Calculated properties

## gas-phase dissociative ionization e⁻ + GaCl(NEtMe) → Ga(NEtMe)⁺ + Cl + 2 e⁻
ωB97M-V//ωB97X-D3(BJ) results
remark: not checked against measurements
E_th (thermochemical, 0 K): 9.72 eV

## gas-phase dissociative ionization e⁻ + GaMe2F → GaMeF + CH3⁺ + 2 e⁻
r2SCAN-D4//ωB97X-D3(BJ) results
remark: not checked against measurements
E_th (thermochemical, 0 K): 13.10 eV

## gas-phase dissociative ionization e⁻ + Si(NMe2)(OH) → Si(OH)⁺ + NMe2 + 2 e⁻
PBE0-D3(BJ)//ωB97X-D3(BJ) results
remark: not checked against measurements
E_th (thermochemical, 0 K): 10.63 eV

## ionizing collision of an electron with a free ZrF(OH)₂ molecule producing Zr(OH)₂ + F⁺ + 2e
r2SCAN-D4//ωB97X-D3(BJ) results
remark: not checked against measurements; a ground state's spin is unsure
E_th (thermochemical, 0 K): 24.47 eV

## gas-phase dissociative ionization e⁻ + BMe2(NSi2H6) → BMe2 + NSi2H6⁺ (rearranged) + 2 e⁻
PBE0-D3(BJ)//ωB97X-D3(BJ) results
remark: not checked against measurements
E_th (thermochemical, 0 K): 11.45 eV

## gas-phase dissociative ionization e⁻ + GeHMe3 → GeMe3 + H⁺ + 2 e⁻
CCSD(T)//ωB97X-D3(BJ) results
remark: not checked against measurements
E_th (thermochemical, 0 K): 17.27 eV

## the gas-phase dissociative ionization e⁻ + Hf(O)H2 → HfH2 + O⁺ + 2 e⁻
r2SCAN-D4//ωB97X-D3(BJ) results
remark: not checked against measurements
E_th (thermochemical, 0 K): 21.70 eV

## gas-phase dissociative electron attachment e⁻ + ZrCpCl3 → ZrCpCl2 + Cl⁻
B2GP-PLYP-D3(BJ)//ωB97X-D3(BJ) results
remark: not checked against measurements
E_th (thermochemical, 0 K): 1.28 eV

## S-loss channel forming WCl₄⁻ in DEA to gaseous WSCl₄
PBE0-D3(BJ)//ωB97X-D3(BJ) results
remark: not checked against measurements
E_th (thermochemical, 0 K): 1.88 eV

## gas-phase dissociative electron attachment e⁻ + MgMe(OH) → Mg(OH)⁻ + CH3
CCSD(T)//ωB97X-D3(BJ) results
remark: not checked against measurements
E_th (thermochemical, 0 K): 1.58 eV

## H-loss channel forming SbH(SiH₃)⁻ in DEA to gaseous SbH₂(SiH₃)
r2SCAN-D4//ωB97X-D3(BJ) results
remark: not checked against measurements
E_th (thermochemical, 0 K): 1.01 eV

## gas-phase dissociative ionization e⁻ + AlH3(SMe2) → AlH3 + Me2S⁺ + 2 e⁻
B2GP-PLYP-D3(BJ)//ωB97X-D3(BJ) results
remark: not checked against measurements
E_th (thermochemical, 0 K): 9.41 eV

## the gas-phase ion-pair formation e⁻ + Rh(MeCp)(C2H4) → Rh(C2H4)⁺ + MeCp⁻ + e⁻
r2SCAN-D4//ωB97X-D3(BJ) results
remark: not checked against measurements
E_th (thermochemical, 0 K): 8.94 eV

## ionizing collision of an electron with a free XeF₃ molecule producing XeF₂ + F⁺ + 2e
ωB97M-V//ωB97X-D3(BJ) results
remark: not checked against measurements
E_th (thermochemical, 0 K): 17.62 eV

## gas-phase dissociative attachment (e + Ni(C₂H₄) → C₂H₄ + Ni⁻)
CCSD(T)//ωB97X-D3(BJ) results
remark: not checked against measurements; some of this molecule's thresholds have a large triples correction
E_th (thermochemical, 0 K): 0.45 eV

## the gas-phase ion-pair formation e⁻ + La(vinyl)Cl2 → La(vinyl)Cl⁺ + Cl⁻ + e⁻
r2SCAN-D4//ωB97X-D3(BJ) results
remark: not checked against measurements
E_th (thermochemical, 0 K): 7.11 eV

## gas-phase dissociative electron attachment e⁻ + V(O)Me2 → VMe2⁻ + O
CCSD(T)//ωB97X-D3(BJ) results
remark: not checked against measurements; some of this molecule's thresholds have a large triples correction
E_th (thermochemical, 0 K): 6.24 eV

## gas-phase dissociative ionization e⁻ + Rh(acac)(C2H4) → Rh(C2H4)⁺ + acac + 2 e⁻, acac: acetylacetonato
B2GP-PLYP-D3(BJ)//ωB97X-D3(BJ) results
remark: not checked against measurements
E_th (thermochemical, 0 K): 10.74 eV

## gas-phase electron-impact dissociative ionization AsH₂(CF₃) + e⁻ → CF₃⁺ + AsH₂ + 2e⁻
PBE0-D3(BJ)//ωB97X-D3(BJ) results
remark: not checked against measurements
E_th (thermochemical, 0 K): 11.68 eV

## O⁻ + NbF⁺ ion-pair channel of gas-phase NbOF under electron impact
PBE0-D3(BJ)//ωB97X-D3(BJ) results
remark: not checked against measurements
E_th (thermochemical, 0 K): 13.27 eV

## gas-phase CF₃⁺ production via e⁻ + CF₃OH → CF₃⁺ + OH + 2e⁻, parent molecule: trifluoromethanol
PBE0-D3(BJ)//ωB97X-D3(BJ) results
E_th (thermochemical, 0 K): 13.80 eV

## gas-phase dissociative ionization e⁻ + SnMe2I2 → SnMeI2⁺ + CH3 + 2 e⁻
CCSD(T)//ωB97X-D3(BJ) results
remark: not checked against measurements
E_th (thermochemical, 0 K): 10.04 eV

## the gas-phase dissociative electron attachment e⁻ + CH2=C=CH2 → CH2C≡CH + H⁻, parent molecule: allene
CCSD(T)//ωB97X-D3(BJ) results
remark: not checked against measurements
E_th (thermochemical, 0 K): 3.12 eV

## the gas-phase dissociative ionization e⁻ + Ti(SH)4 → Ti(SH)3 + SH⁺ + 2 e⁻
B2GP-PLYP-D3(BJ)//ωB97X-D3(BJ) results
remark: not checked against measurements
E_th (thermochemical, 0 K): 13.65 eV

## gas-phase ion-pair formation e⁻ + ZnH(NEt2) → ZnH⁻ + NEt2⁺ (rearranged) + e⁻
ωB97M-V//ωB97X-D3(BJ) results
remark: not checked against measurements
E_th (thermochemical, 0 K): 7.31 eV

## gas-phase dissociative ionization e⁻ + Se(OMe)2 → Se(OMe) + OCH3⁺ (rearranged) + 2 e⁻
r2SCAN-D4//ωB97X-D3(BJ) results
remark: not checked against measurements
E_th (thermochemical, 0 K): 9.68 eV

## Cl⁻ + TiCl₂(OH)⁺ ion-pair channel of gas-phase TiCl₃(OH) under electron impact
ωB97M-V//ωB97X-D3(BJ) results
remark: not checked against measurements
E_th (thermochemical, 0 K): 8.80 eV

## SiH₂⁺ formation from gas-phase Si(O)H₂ (e⁻ + Si(O)H₂ → SiH₂⁺ + O + 2e⁻)
PBE0-D3(BJ)//ωB97X-D3(BJ) results
remark: not checked against measurements
E_th (thermochemical, 0 K): 15.08 eV

## gas-phase dissociative electron attachment e⁻ + SiCl2(SMe2) → SiCl2⁻ + Me2S
PBE0-D3(BJ)//ωB97X-D3(BJ) results
remark: not checked against measurements
E_th (thermochemical, 0 K): -0.42 eV

## gas-phase ion-pair formation e⁻ + BCl(OtBu) → B(OtBu)⁺ (as loosely held pieces) + Cl⁻ + e⁻
PBE0-D3(BJ)//ωB97X-D3(BJ) results
remark: not checked against measurements
E_th (thermochemical, 0 K): 7.90 eV

## gas-phase dissociative electron attachment e⁻ + iPr-amd → CH3CHNC(CH3)NCH(CH3)2⁻ + CH3, parent molecule: the neutral radical of the N,N'-diisopropylacetamidinato ligand
ωB97M-V//ωB97X-D3(BJ) results
remark: not checked against measurements
E_th (thermochemical, 0 K): 1.09 eV

## the gas-phase dissociative ionization e⁻ + SFBr → SBr + F⁺ + 2 e⁻
ωB97M-V//ωB97X-D3(BJ) results
remark: not checked against measurements
E_th (thermochemical, 0 K): 20.93 eV